Computed values

Compound & Case & Theory & Remark & Result \\
\hline
gaseous MoO2Cl(OEt) & name: chloro(ethoxo)dioxomolybdenum & r²SCAN-D4//ωB97X-D3(BJ) & not checked against measurements; the ion is at best metastable & AIE 10.18 eV \\
gaseous RuF(OH) & name: fluoro(hydroxo)ruthenium & CCSD(T)//ωB97X-D3(BJ) & not checked against measurements; a ground state's spin is unsure & AIE 9.56 eV \\
gaseous C3H11Si3 (SMILES [CH]1[SiH2]C[SiH2]C[SiH2]1) & - & ωB97M-V//ωB97X-D3(BJ) & not checked against measurements & adiabatic ionization energy (rearranged cation) 5.78 eV \\
gaseous CoI & name: cobalt monoiodide & PBE0-D3(BJ)//ωB97X-D3(BJ) & not checked against measurements; an electronic state is unsure & AIE 8.12 eV \\
gaseous Pd(allyl)H & name: (allyl)hydridopalladium & ωB97M-V//ωB97X-D3(BJ) & not checked against measurements; unsure, as CCSD(T) disagrees & adiabatic ionization energy (rearranged cation) 6.61 eV \\
gaseous PhCF3 & name: trifluoromethylbenzene & r²SCAN-D4//ωB97X-D3(BJ) & - & AIE 9.43 eV \\
gaseous YF2 & name: yttrium difluoride & CCSD(T)//ωB97X-D3(BJ) & - & AIE 6.50 eV \\
gaseous VS2 & name: vanadium disulfide & B2GP-PLYP-D3(BJ)//ωB97X-D3(BJ) & not checked against measurements; spin-contaminated & adiabatic ionization energy (rearranged cation) 7.92 eV; vertical first electron affinity 2.27 eV; adiabatic electron affinity 2.51 eV \\
gaseous WF5(OtBu) & name: (tert-butoxo)pentafluorotungsten & ωB97M-V//ωB97X-D3(BJ) & not checked against measurements; the ion is at best metastable & AIE 10.42 eV \\
gaseous CF3CO2 & - & ωB97M-V//ωB97X-D3(BJ) & not checked against measurements & adiabatic IP (cation fragments into a weakly bound complex) 7.42 eV \\
gaseous PMe3 & name: trimethylphosphine & r²SCAN-D4//ωB97X-D3(BJ) & not checked against measurements & AIE 7.51 eV \\
gaseous AlCl2(NiPr2) & name: dichloro(diisopropylamido)aluminium & ωB97M-V//ωB97X-D3(BJ) & not checked against measurements & AIE 7.83 eV; adiabatic electron affinity 0.58 eV; vertical photodetachment energy of the anion 1.77 eV \\